First-principles data

Task: estimate the PET-MAD-S 1.6+D3(BJ) (machine-learned potential) result for P replacing S (P_S) in triclinic Hf1 S1 Se1 [P-1] (1 out of 12).
Answer: substitution energy 2.45 eV

Task: estimate the PBEsol result for Mg replacing Ti (Mg_Ti) in cubic Ti1 V3 [Fm-3m] (1 out of 8).
Answer: substitution energy 1.23 eV

Q: What does HSE06 give for Zn replacing Ni (Zn_Ni) in hexagonal Al9 Ba1 Ni2 [P6/mmm] (1 out of 4)?
A: The substitution energy is 3.18 eV.

Q: What does PET-OMat-S (machine-learned potential) give for Ca replacing Hf (Ca_Hf) (13-fold site) in tetragonal Hf5 Te4 [I4/m] (1 out of 15)?
A: The substitution energy is 0.07 eV.